[SCAN] Ti2NbZrN4 (space group #25), fixed ZrNbW2N4 cell: electronic density of states near the Fermi level (within about 0.2 eV) = 0.504 states/eV per atom
[SOGGA] Pd4TaW (space group #123): calculated Eg = 0.00 eV
[PBEsol] FeBi3O (space group #221) (remark: not the ground state; doubtful): DOS spin polarization near EF = -54.13 %
[MACE-MPA-0 (machine-learned potential)] WV4Zr (space group #216): lowest ω_opt(Γ) (< 0 if imaginary) = 113.7 1/cm
[r2SCAN] cadmium indium telluride (space group #87): ΔEf = -0.41 eV/atom
[PBEsol] TaRhRuCu (space group F-43m): bulk modulus K = 254 GPa
[r2SCAN] Pt3Pd5Si4 (space group #121): electronic density of states near the Fermi level (within about 0.4 eV) = 0.355 states/eV per atom, ω_max(Γ) of the simulation cell = 397.5 1/cm, mixing enthalpy with respect to I4/mmm Pt2Si and I4/mmm Pd2Si = -19.48 meV atom⁻¹
[PET-OMat-S (machine-learned potential)] ScSbO3 (space group #160): mean atomic volume = 15.2 Å³/atom
[PET-OMAD-S (machine-learned potential)] Cu3BiTe4 (space group C2/m) (remark: without LO-TO splitting): ω_max(Γ) = 212 1/cm
[r2SCAN] CuTa5 (space group #65): electronic density of states near the Fermi level (within about 0.2 eV) = 1.039 states/eV per atom, ħω_p (directional average) = 5.114 eV, directionally averaged resistivity–mean free path product = 8.232 10⁻¹⁶ Ω m²
[PET-OMAD-S (machine-learned potential)] ordered Ga0.2Al0.8As (space group #119): Debye temperature (elastic) = 352.5 K
[PET-OMat-S (machine-learned potential)] Zr3PtAl3Si2 (space group P-62m): G_Hill = 51.05 GPa, VRH Young's modulus = 136.1 GPa, stiffness matrix element C11 = 184.6 GPa, stiffness matrix element C12 = 123.4 GPa, stiffness matrix element C13 = 99.84 GPa, stiffness matrix element C33 = 207.8 GPa
[HSE06] cubic MoBaO3, +0.5% strain applied along the [001] axis: electronic density of states near the Fermi level (within about 0.2 eV) = 0.320 states/eV per atom, strain energy Es = 0.088 meV atom⁻¹, stress along the uniaxial loading direction (positive for tension) = 0.569 GPa
[PBEsol] Sr2BaS3 (space group #71): calculated Eg (direct) = 1.681 eV
[PBEsol] monoclinic zirconium dioxide: lowest ω_opt(Γ) (< 0 if imaginary) = 107.2 1/cm, mean phonon thermal conductivity κph at a temperature of 300 K = 10.55 W/m·K, average κL at 300 K (isotopically pure) = 10.66 W/m·K; vs lab value: thermal conductivity 7.1 W/(m K) (monoclinic, ceramic, 298 K, undoped)
[PBEsol] cadmium silicon phosphide (space group #122), +3.6% strain applied along the [110] axis: lowest ω_opt(Γ) (< 0 if imaginary) = 63.74 1/cm